Simulation summary

Compound & Space group & Case & Functional & Remark & Result \\
\hline
MnCrTe$_{2}$ & P-3m1 & (10-10) surface plane, slab thickness = 7.1 Å & PBE & - & density of states N(E) averaged over approximately E$_{F}$ ± 0.2 eV 0.593 states/eV per atom; spin polarization P close to the Fermi level 1.79 %; maximum atom-resolved spin moment 4.031 μB \\
gamma-MoC & P-6m2 & - & revPBE & - & density of states N(E) averaged over approximately E$_{F}$ ± 0.2 eV 0.216 states/eV per atom; average Fermi velocity 5.526 10⁵ m/s \\
SiGeC$_{2}$ & P4/mmm & (1 1 0) surface plane, slab thickness = 8.5 Å & PW91 & doubtful & density of states N(E) averaged over approximately E$_{F}$ ± 0.2 eV 0.369 states/eV per atom \\
Ni$_{2}$V & - & (010)-oriented slab, approximately 7 Å thick, with Mo on the outermost V sites & PBE & - & density of states N(E) averaged over approximately E$_{F}$ ± 0.2 eV 1.370 states/eV per atom \\